We ran r2SCAN molecular dynamics on the recoil ejection of HfF from the surface of fluorinated monoclinic HfO2(-111) with 18.3 × 10¹⁴ F atoms/cm² (HfF given 13.84 eV along the outward surface normal as one unit, bound by 3 Hf-O and 4 Hf-F bonds, Hf 1.78 Å beneath the top atom, 1.31 nm² cell, T = 0 K, one MD run, leaving fragment counted as the kicked atoms and any ligands that stayed on them, without those that detached) and found that its kinetic energy of the departing fragment along the normal (at 15.17 fs) is 12.52 eV, its kinetic energy of the departing fragment along the normal (at 31.23 fs) is 10.22 eV, its kinetic energy of the departing fragment along the normal (at 47.73 fs) is 8.22 eV, its kinetic energy of the departing fragment along the normal (at 64.85 fs) is 6.20 eV, its kinetic energy of the departing fragment along the normal (at 85.85 fs) is 4.39 eV and its kinetic energy of the departing fragment along the normal (at 112.85 fs) is 3.72 eV.

When an O atom (of a hydroxyl; neighbours In at 2.18 Å (which has 5 O), In at 2.30 Å (5 O), In at 2.35 Å (6 O); H at 0.977 Å; 0.98 Å from the defect) at interstitial H (charge +1; as a hydroxyl; nearest metals In at 2.6 Å, In at 2.6 Å, In at 2.7 Å, Ga at 2.8 Å and Ga at 2.8 Å) in a-InGaZnO4 (low density, 5.53 g/cc) (1 eV line broadening, absolute energy scale set by the measured peak of ZnO) is calculated with LAK with a full core hole on r2SCAN geometries (remark: not checked against measurements; a learned potential made the glass; includes a lasting rearrangement of the glass), the peak cross-section of the O K-edge absorption (1st of 3 peaks) is 1.42 Mb, the peak cross-section of the O K-edge absorption (2nd of 3 peaks) is 1.22 Mb and the peak cross-section of the O K-edge absorption (3rd of 3 peaks) is 0.41 Mb.

We ran binary-encounter-Bethe (BEB) theory on G0W0 levels//ωB97X-D3(BJ) on gaseous Sc(NHMe)3 (name: tris(methylamido)scandium) (remark: not checked against measurements) and found that its total electron-impact ionization cross section at 10 eV is 0.814 Å², its total electron-impact ionization cross section at 12 eV is 2.06 Å², its total electron-impact ionization cross section at 15 eV is 4.44 Å², its total electron-impact ionization cross section at 20 eV is 9.29 Å², its total electron-impact ionization cross section at 30 eV is 15.9 Å² and its total electron-impact ionization cross section at 50 eV is 21.2 Å².

When the reactant complex of the gas-phase ligand exchange SiH2I2 + Al(N(CH3)2)3 → SiHI2N(CH3)2 + AlH(N(CH3)2)2 (multiplicity = 1) is calculated with ωB97X-D3(BJ), the Al-H distance (bond that the reaction forms) is 3.33 Å and the Al-H Mayer bond order (bond that the reaction forms) is 0.02.

When NiCp adsorbed on Al-terminated NiAl(100) is calculated with rev-vdW-DF2 (remark: this method missed its lab check), the formation energy (against Ni(s), CH4(g) and H2(g)) is 3.52 eV.

When Co_Ti in anatase TiO2 in I4_1/amd, no. 141 (charge 0, spin 1/2, about C2v symmetry, nucleus: O with 1 Co at 1.92 Å and 2 Ti at 1.92 Å, 1.92 Å from the atom with the most spin) is calculated with HSE06 (remark: a lower, rearranged state exists), the principal ¹⁷O hyperfine value (smallest in size) is -1.12 MHz, the principal ¹⁷O hyperfine value (middle in size) is -3.55 MHz, the principal ¹⁷O hyperfine value (largest in size) is 7.01 MHz and the core-polarization part of the isotropic ¹⁷O hyperfine coupling is -3.13 MHz.

We ran ωB97M-V/C-PCM//B3LYP-D4 on combined attack by H3PO4(aq) and H3O⁺(aq) on the SiON model cluster Si(OSiH3)2(NH2)-NHSiH3 with rupture of the Si–N bond (microsolvated by 3 additional H2O, c(preassociated etchant) = 1 mol/L, associative path) (remark: this method missed its lab check) and found that its Gibbs energy of the product complex relative to the separated reactants (25 °C) is -44.0 kJ/mol.

We ran r2SCAN ΔSCF on r2SCAN+rVV10 geometries on an N atom (bonded to 2 C and Si; one of 3 alike) of intact adsorbed SiH(NMe2)3 on bare C54-TiSi2(001) (coverage 0.64 per nm²) (remark: not checked against measurements; the thin slab distorts; the surface is metastable, as it has a lower form) and found that its initial-state part of the N 1s shift (relative to N bonded to 2 C and Si in gaseous SiH(NMe2)3, after adding the adsorbate-free surface's work function) is 1.04 eV.

When the aqueous cleavage of the Si-Si bond of Si(SiH3)F2-SiH3 (a cluster model of silicon) by water (2 further explicit waters, in pure water, associative path) is calculated with LC-ωPBE-D3(BJ)/SMD//B3LYP-D4 (remark: this method missed its lab check), the Gibbs energy barrier at 25 °C (largest rise from the reactants or any minimum reached first) is 109.5 kJ/mol and the log10 of the Eyring rate per bond in s⁻¹ (25 °C, in pure water) is -6.4.

We ran LAK on r2SCAN geometries on a Zn atom (bonded to 5 O at 1.95 to 2.16 Å) in amorphous indium gallium zinc oxide with an atomic ratio of In:Ga:Zn = 2:1:3 (defect-free, melt-quenched sample 4) (remark: such values missed their lab check; a learned potential made the glass) and found that its quadrupole coupling C_Q of ⁶⁷Zn is 10.2 MHz.

When SiH3 on Co/Si-terminated CoSi(100) with 0.6 iPr-dad nm⁻² preadsorbed (1.56 nm² cell, iPr-dad: 1,4-diisopropyl-1,4-diazabutadiene) is calculated with r2SCAN+rVV10//rev-vdW-DF2 (remark: the same calculation in rev-vdW-DF2 missed its lab check on clean surfaces; the energy of spin polarization is rev-vdW-DF2's; the slab's lower magnetic state isn't used; the clean surface's cell may differ in width), the change in adsorption energy from the clean surface (positive if weaker) is -0.18 eV.

We ran RPBE//rev-vdW-DF2 on (CH3)3CNH2(ads) → CH3C(CH2)(CH3)NH2(ads) + H(ads) on Mo(110) at a CH2CHCHCH2 precoverage of 1.8 nm⁻² (A = 1.12 nm²) (remark: the layer has a lower arrangement that the search missed) and found that its activation barrier from the adsorbed reactant is 0.91 eV and its energy of the transition state less that on the clean surface, both relative to the gas is 0.42 eV.

When the reaction AsH2* → AsH* + H* (decomposition of an adsorbed fragment; the group's H moves to a surface Ge atom that is two bonds from its site, and its As atom bonds to a surface Ge atom that is two bonds from its site) at the two atoms of one dimer (Ge-AsH2 and Ge-H) on otherwise bare Si(001)-2×1 with a single-atomic-layer Ge termination (surface supercell of 2.36 nm²) is calculated with HSE06-D3(BJ)//r2SCAN+rVV10 (remark: r2SCAN+rVV10 missed its lab check on barriers; a bare dimer is flat rather than buckled in some state; a spin crossing wasn't calculated; a state with two lone dangling bonds may have a lower, spin-polarized form; its electronic state is in doubt), the activation barrier is 0.97 eV and the reverse barrier is 0.87 eV.

We ran DD-PBE0 on HSE06 geometries on Co_Hf in ordered Hf0.5Zr0.5O2 in Pc, no. 7 (polar orthorhombic phase, Hf and Zr in alternate (001) planes, charge -3, spin 1, about C1 symmetry, nucleus: O with 1 Zr at 2.01 Å, 1 Hf at 2.04 Å and 1 Co at 2.07 Å, 2.07 Å from the atom with the most spin) and found that its isotropic ¹⁷O hyperfine coupling a is -11.5 MHz, its axial ¹⁷O hyperfine coupling b (A∥ = a + 2b) is -1.56 MHz, its quadrupole coupling eQVzz/h of ¹⁷O is -1.69 MHz and its net spin on the atom (in its Voronoi cell) is 0.011 electrons.

When P_i in rhodium silicide (RhSi) in Pnma, no. 62 (competing low-energy geometry, P_Si plus the kicked-out Si in an off-lattice position, P coordination: 6 Rh + 1 Si, d(P–nearest ideal Si site) = 0.21 Å) is calculated with r²SCAN (remark: rough, from a coarse k-mesh), the relaxation volume is 14.9 Å³.

We ran HISS on O-site Cl in amorphous In-Ga mixed oxide ([In]:[Ga] = 2:1) (site average) (remark: a learned potential made the glass; not checked against measurements; a lower hop is often missed; one hop doesn't show how mobile it is) and found that its lowest single-hop barrier (charge +1, Cl moves to another place) is 1.73 eV.